First-principles data

We ran r²SCAN+rVV10 on Pu(IO3)4 (P42/n) and found that its O 2p orbital occupancy per atom is 4.8 and its barycentre of the filled part of the O 2p band referenced to the valence band edge Ev is -2.82 eV.
We ran r2SCAN on LaNi2Zn2 (I4/mmm) and found that its Zn 3d orbital occupancy per atom is 10 and its occupied Zn 3d band center relative to the Fermi level is -7.36 eV.
When ordered Pd2Sb0.5As0.5 (Cmc21) is calculated with r2SCAN, the As 4s orbital occupancy per atom is 1.7, the occupied As 4s band center relative to the Fermi level is -11.50 eV, the As 4p orbital occupancy per atom is 3.4 and the occupied As 4p band center relative to the Fermi level is -4.28 eV.
When Ni10SnP3 (P-3m1) is calculated with r2SCAN, the P 3p orbital occupancy per atom is 3.8 and the occupied P 3p band center relative to the Fermi level is -6.10 eV.
When PbMgZnF6 (P-31c) is calculated with r2SCAN, the F 2p orbital occupancy per atom is 5.8 and the barycentre of the filled part of the F 2p band referenced to the valence band edge Ev is -3.02 eV.
When YSc3Zr2 (Cmcm) is calculated with r2SCAN, the Y 4d orbital occupancy per atom is 2.3, the occupied Y 4d band center relative to the Fermi level is -1.01 eV, the Sc 3d orbital occupancy per atom is 1.8, the occupied Sc 3d band center relative to the Fermi level is -0.89 eV, the Zr 4d orbital occupancy per atom is 3.1 and the occupied Zr 4d band center relative to the Fermi level is -1.18 eV.
We ran r2SCAN on EuPd2As2 (I4/mmm) and found that its Eu 5d orbital occupancy per atom is 1.7, its Eu 4f orbital occupancy per atom is 6.8, its occupied Eu 4f band center relative to the Fermi level is -0.36 eV, its Pd 4d orbital occupancy per atom is 9.3, its occupied Pd 4d band center relative to the Fermi level is -3.30 eV and its As 4s orbital occupancy per atom is 1.5.
We ran r2SCAN on YV6Ge6 (Immm) and found that its Ge 4p orbital occupancy per atom is 2.9 and its occupied Ge 4p band center relative to the Fermi level is -3.01 eV.
We ran r2SCAN on LaCu5In7 (Imm2) and found that its In 5s orbital occupancy per atom is 1.1, its occupied In 5s band center relative to the Fermi level is -5.94 eV, its In 5p orbital occupancy per atom is 2.2 and its occupied In 5p band center relative to the Fermi level is -3.68 eV.
When CaAc2InN (P4/mmm) is calculated with r²SCAN+rVV10, the In 5p orbital occupancy per atom is 2.4, the occupied In 5p band center relative to the Fermi level is -1.02 eV, the N 2p orbital occupancy per atom is 4.1 and the occupied N 2p band center relative to the Fermi level is -2.71 eV.
We ran r²SCAN+U+rVV10 on Mg5MnCl12 (C2/m) and found that its Mn 3d orbital occupancy per atom is 5.2, its barycentre of the filled part of the Mn 3d band referenced to the valence band edge Ev is -2.58 eV, its Cl 3p orbital occupancy per atom is 5.7 and its barycentre of the filled part of the Cl 3p band referenced to the valence band edge Ev is -2.33 eV.
We ran r2SCAN on AgRu2(P2O7)2 (P-1) and found that its Ag 4d orbital occupancy per atom is 9.9, its occupied Ag 4d band center relative to the Fermi level is -2.18 eV, its Ru 4d orbital occupancy per atom is 6.0, its occupied Ru 4d band center relative to the Fermi level is -3.22 eV, its P 3p orbital occupancy per atom is 1.0 and its occupied P 3p band center relative to the Fermi level is -7.39 eV.
We ran r2SCAN on Ni6ZnIn (P4/mmm) and found that its In 5p orbital occupancy per atom is 2.6 and its occupied In 5p band center relative to the Fermi level is -4.15 eV.
We ran r2SCAN on Ca6Sn2ON (Fm-3m) and found that its Sn 5s orbital occupancy per atom is 1.7, its occupied Sn 5s band center relative to the Fermi level is -6.45 eV, its Sn 5p orbital occupancy per atom is 4.3, its occupied Sn 5p band center relative to the Fermi level is -0.88 eV, its O 2p orbital occupancy per atom is 5.4 and its occupied O 2p band center relative to the Fermi level is -3.75 eV.
We ran r2SCAN on Hf5Co2In4 (Pbam) and found that its Hf 5d orbital occupancy per atom is 3.1, its occupied Hf 5d band center relative to the Fermi level is -2.28 eV, its Co 3d orbital occupancy per atom is 7.8, its occupied Co 3d band center relative to the Fermi level is -2.34 eV, its In 5s orbital occupancy per atom is 1.0 and its occupied In 5s band center relative to the Fermi level is -6.61 eV.
We ran r²SCAN+rVV10 on C10H5F5Fe (P21/m) and found that its F 2p orbital occupancy per atom is 5.2 and its barycentre of the filled part of the F 2p band referenced to the valence band edge Ev is -7.07 eV.
When Sc5Zr4 (I4/mmm) is calculated with r2SCAN, the Sc 3d orbital occupancy per atom is 1.8, the occupied Sc 3d band center relative to the Fermi level is -1.07 eV, the Zr 4d orbital occupancy per atom is 3.3 and the occupied Zr 4d band center relative to the Fermi level is -1.13 eV.
When LaGaOS2 (Pca21) is calculated with r2SCAN, the Ga 4p orbital occupancy per atom is 1.3, the barycentre of the filled part of the Ga 4p band referenced to the valence band edge Ev is -4.15 eV, the O 2p orbital occupancy per atom is 4.7, the barycentre of the filled part of the O 2p band referenced to the valence band edge Ev is -1.86 eV, the S 3p orbital occupancy per atom is 4.6 and the barycentre of the filled part of the S 3p band referenced to the valence band edge Ev is -2.19 eV.
We ran r2SCAN on La3In2Al4 (C2/m) and found that its In 5p orbital occupancy per atom is 2.3, its occupied In 5p band center relative to the Fermi level is -1.95 eV, its Al 3p orbital occupancy per atom is 2.2 and its occupied Al 3p band center relative to the Fermi level is -1.99 eV.
We ran r2SCAN on Zr4CoGe (P4/mcc) and found that its Zr 4d orbital occupancy per atom is 3.1, its occupied Zr 4d band center relative to the Fermi level is -1.52 eV, its Co 3d orbital occupancy per atom is 7.9, its occupied Co 3d band center relative to the Fermi level is -1.89 eV, its Ge 4s orbital occupancy per atom is 1.3 and its occupied Ge 4s band center relative to the Fermi level is -8.83 eV.
When Nb4VGa3 (I4/mcm) is calculated with r2SCAN, the Nb 4d orbital occupancy per atom is 4.2, the occupied Nb 4d band center relative to the Fermi level is -1.86 eV, the V 3d orbital occupancy per atom is 3.8, the occupied V 3d band center relative to the Fermi level is -1.46 eV, the Ga 4s orbital occupancy per atom is 1.0 and the occupied Ga 4s band center relative to the Fermi level is -6.94 eV.
When CaSc3Al8 (P3m1) is calculated with r2SCAN, the Sc 3d orbital occupancy per atom is 1.9, the occupied Sc 3d band center relative to the Fermi level is -1.40 eV, the Al 3p orbital occupancy per atom is 2.4 and the occupied Al 3p band center relative to the Fermi level is -3.27 eV.
We ran r2SCAN on La5Pd2Ga (I4/mcm) and found that its Ga 4s orbital occupancy per atom is 1.2, its occupied Ga 4s band center relative to the Fermi level is -5.84 eV, its Ga 4p orbital occupancy per atom is 2.2 and its occupied Ga 4p band center relative to the Fermi level is -1.21 eV.
When La2Fe14B (P42/mnm) is calculated with r2SCAN, the La 5d orbital occupancy per atom is 2.6, the occupied La 5d band center relative to the Fermi level is -2.18 eV, the La 4f orbital occupancy per atom is 0.2, the occupied La 4f band center relative to the Fermi level is -1.52 eV, the Fe 3d orbital occupancy per atom is 6.7 and the occupied Fe 3d band center relative to the Fermi level is -2.45 eV.
When Sc3Pt3Al8 (C2/m) is calculated with r2SCAN, the Sc 3d orbital occupancy per atom is 1.9, the occupied Sc 3d band center relative to the Fermi level is -2.11 eV, the Pt 5d orbital occupancy per atom is 9.0, the occupied Pt 5d band center relative to the Fermi level is -4.33 eV, the Al 3p orbital occupancy per atom is 2.3 and the occupied Al 3p band center relative to the Fermi level is -3.76 eV.
When Mg4Au2Ge (R-3m) is calculated with r2SCAN, the Au 5d orbital occupancy per atom is 9.8, the occupied Au 5d band center relative to the Fermi level is -5.19 eV, the Ge 4s orbital occupancy per atom is 1.8, the occupied Ge 4s band center relative to the Fermi level is -8.48 eV, the Ge 4p orbital occupancy per atom is 4.0 and the occupied Ge 4p band center relative to the Fermi level is -2.99 eV.
We ran r2SCAN on Mg3RhCu2In3 (P-62m) and found that its In 5p orbital occupancy per atom is 2.8 and its occupied In 5p band center relative to the Fermi level is -3.21 eV.
We ran r²SCAN+U on BaGa3Cr9O19 (P63mc) and found that its Ba 5p orbital occupancy per atom is 5.9, its barycentre of the filled part of the Ba 5p band referenced to the valence band edge Ev is -11.11 eV, its Ga 4s orbital occupancy per atom is 0.5, its barycentre of the filled part of the Ga 4s band referenced to the valence band edge Ev is -7.49 eV, its Ga 4p orbital occupancy per atom is 0.8 and its barycentre of the filled part of the Ga 4p band referenced to the valence band edge Ev is -5.53 eV.
When Ca3WO5Cl2 (Pnma) is calculated with r2SCAN, the W 5d orbital occupancy per atom is 3.1, the barycentre of the filled part of the W 5d band referenced to the valence band edge Ev is -3.98 eV, the O 2p orbital occupancy per atom is 5.0, the barycentre of the filled part of the O 2p band referenced to the valence band edge Ev is -2.09 eV, the Cl 3p orbital occupancy per atom is 5.7 and the barycentre of the filled part of the Cl 3p band referenced to the valence band edge Ev is -1.53 eV.
When Ni5Ga2Al (Cmmm) is calculated with r2SCAN, the Al 3p orbital occupancy per atom is 2.4 and the occupied Al 3p band center relative to the Fermi level is -4.65 eV.
We ran r2SCAN on GdMoO4Cl (C2/m) and found that its Gd 5d orbital occupancy per atom is 1.1, its barycentre of the filled part of the Gd 5d band referenced to the valence band edge Ev is -3.03 eV, its Gd 4f orbital occupancy per atom is 7.1, its barycentre of the filled part of the Gd 4f band referenced to the valence band edge Ev is -2.95 eV, its Mo 4d orbital occupancy per atom is 3.4 and its barycentre of the filled part of the Mo 4d band referenced to the valence band edge Ev is -4.51 eV.
We ran r2SCAN on Sc6Pt5Zn (Immm) and found that its Sc 3d orbital occupancy per atom is 1.9, its occupied Sc 3d band center relative to the Fermi level is -2.77 eV, its Pt 5d orbital occupancy per atom is 9.0, its occupied Pt 5d band center relative to the Fermi level is -3.80 eV, its Zn 3d orbital occupancy per atom is 9.9 and its occupied Zn 3d band center relative to the Fermi level is -7.48 eV.